First-principles data

r2SCAN meta-GGA predicts that NaAlS2 (space group R-3m) has a volume per atom of 21.4 Å³ per atom.
GGA-PBEsol predicts that K3TaSeTe3 (space group R3m) (+1.6% uniaxial strain parallel to [1-100]) has a strain energy per atom of -0.253 meV/atom and a tension-positive uniaxial stress of -0.137 GPa.
GGA-PBEsol gives Ba2Te2SeS (space group P1) (+2.4% biaxial strain parallel to (001)) a strain energy per atom of 6.365 meV/atom and a mean biaxial stress (tension positive) of 1.173 GPa.
r2SCAN meta-GGA predicts that MgTiO3 (space group C2/m) (remark: doubtful) has an electron band mass of 1.58 mₑ.
HSE06 hybrid DFT gives K2CaH3F (space group Immm) (+0.5% biaxial strain in the (001) plane) a computed minimum direct band gap of 4.514 eV, a strain energy per atom of 0.199 meV/atom and a mean biaxial stress (tension positive) of 0.323 GPa.
vdW-DF-cx gives Ta2CrMn3 (space group R-3m) a formation energy of -0.22 eV atom⁻¹.
r2SCAN+rVV10 predicts that Mo2O2IBr3 (space group P1) (remark: doubtful) has a DOS near EF (about ±0.2 eV) of 0.319 states/eV per atom and a maximum spin magnetic moment on a single atom of 0.818 Bohr magnetons.
GGA-PBEsol gives double perovskite Cs2NaInCl6 a ⟨ε∞⟩ of 2.977, a directionally averaged long-wavelength refractive index of 1.725 and a birefringence Δn (ne − no) of 0.000.